formula, space group, case, functional, remark, result
TaRh2Cu, P4/mmm, -, rSCAN, -, N(E) within ~0.2 eV of EF 0.160 states/eV per atom; mean Fermi speed 5.730 10⁵ m/s
Sc2RuCo, Fm-3m, -, SOGGA11, "doubtful: the average over energy may be far from the value at the Fermi level itself, and can even change the other way", N(E) within ~0.2 eV of EF 0.743 states/eV per atom
Pb3Ge5, Amm2, +1.5% biaxial strain in the (010) plane, HSEsol+SOC, -, N(E) within ~0.2 eV of EF 0.094 states/eV per atom; total energy per atom referenced to zero strain 3.902 meV atom⁻¹; mean biaxial stress (tension positive) 1.456 GPa
RhPdZnAl, P4mm, at 6 GPa, hybrid DFT (HSE06), -, N(E) within ~0.2 eV of EF 0.204 states/eV per atom; mean Fermi speed 8.296 10⁵ m/s